First-principles data

SrAg4Cd [Cmmm, No. 65], (201)-oriented surface by DFT (r2SCAN) → E_surf 0.79 J/m^2
Co3Te8 [R-3], (02-21) surface by r2SCAN+rVV10 → E_surf 0.67 J/m^2
Rb2InGe4As7 [Cm, No. 8], (20-1)-oriented surface by DFT (r2SCAN) (remark: perhaps lowered by a distortion) → E_surf 0.33 J/m^2
β-NaFeO2-type magnesium tin nitride, (320)-oriented surface by DFT (r2SCAN) (remark: may be polar) → E_surf 1.88 J/m^2
Y4GeSe3 [I4/mmm, No. 139], (100)-oriented surface by DFT (r2SCAN) → E_surf 0.65 J/m^2
Ag2Ga2Te3S [C2, No. 5], (30-1)-oriented surface by r2SCAN+rVV10 → E_surf 0.46 J/m^2
SrBiMn2O6 [I4mm, No. 107], (211)-oriented surface by r2SCAN+rVV10 → E_surf 1.36 J/m^2
NaHgF3 [R3c, No. 161], (11-26)-oriented surface by r2SCAN+rVV10 → E_surf 0.58 J/m^2
Li5MgIn2 [R-3m, No. 166], (01-18)-oriented surface by DFT (r2SCAN) → E_surf 0.69 J/m^2
CuBe2GaS4 [I-4], (110) surface by DFT (r2SCAN) → E_surf 1.11 J/m^2
Pa2Pt [Fmmm, No. 69], (130)-oriented surface by DFT (r2SCAN) → E_surf 1.67 J/m^2
YCu2Ge2 [I4/mmm, No. 139], (104)-oriented surface by r2SCAN+rVV10 → E_surf 1.40 J/m^2